CH<sub>3</sub>OH(ads) → CH<sub>2</sub>OH(ads) + H(ads) on RuAl(110) with mixed Al/Ru termination | RPBE//rev-vdW-DF2 (remark: not checked against measurements) | energy of reaction with all species adsorbed separately: 0.10 eV
surface reaction Si<sub>3</sub>H<sub>8</sub>* → SiH<sub>3</sub>SiH<sub>2</sub>* + SiH<sub>3</sub>* over Si-terminated tetragonal MoSi<sub>2</sub>(112) pre-covered by 1.8 adsorbed C<sub>6</sub>H<sub>6</sub> per square nanometre, surface cell area 1.65 nm² | rev-vdW-DF2 (remark: not checked against measurements; an adsorbed state may be short-lived) | energy of reaction with all species adsorbed separately: -0.84 eV
CH<sub>3</sub>CH<sub>2</sub>OH* dissociation to CH<sub>3</sub>CHOH* and H* on the Ir(111) surface with 1.9 preadsorbed EtCp ligands per nm², surface cell area 1.61 nm² | r2SCAN+rVV10//rev-vdW-DF2 (remark: not checked against measurements) | energy of reaction with all species adsorbed separately: -0.16 eV
fluorinated bixbyite In2O3(111), with 3.4 F per nm², ligand transfer F* + SnCl4 → Cl* + SnFCl3, which hands Cl to a top In atom (originally bonded to 3 O and 3 F), 1.78 nm² cell | r2SCAN+rVV10 (remark: not checked against measurements) | reaction energy at infinite separation of both reactants and products: -0.06 eV | E(adsorbed products) − E(separated reactants): -1.47 eV | energy to desorb the gaseous product: 1.41 eV
the reaction SiH2Br2* → SiHBr2* + H* on Si-terminated ZrSi2(021) (axes c < a < b) | RPBE//rev-vdW-DF2 (remark: not checked against measurements) | energy of reaction with all species adsorbed separately: -1.07 eV
elementary step C<sub>2</sub>H<sub>6</sub>_ad → 2 CH<sub>3</sub>_ad on Al-terminated NiAl(100) | r2SCAN+rVV10//rev-vdW-DF2 (remark: not checked against measurements) | energy of reaction with all species adsorbed separately: -1.16 eV
the reaction HCO* → CH* + O* on Al/Cu-terminated η2-CuAl(001) (axes b < c < a) | rev-vdW-DF2 (remark: not checked against measurements) | energy of reaction with all species adsorbed separately: -0.97 eV
α-cristobalite SiO2(101) with 4.9 single silanols per nm², reaction O-AlMe2* + AcOH → O-AlMe(OAc)* + CH4 (co-reactant's ligand exchange; following O-H* + AlMe3 → O-AlMe2* + CH4; the grafted Al is bonded to one O and one OH of the surface), 1.63 nm² cell | HSE06-D3(BJ)//r2SCAN+rVV10 with a ωB97M-V cluster correction (remark: not checked against measurements) | energy of reaction ΔE<sub>r</sub> (reactants and products both separated): -2.03 eV | energy change on going from infinitely separated reactants to surface-bound products, before any desorb: -2.20 eV | energy of desorption of the volatile reaction product: 0.17 eV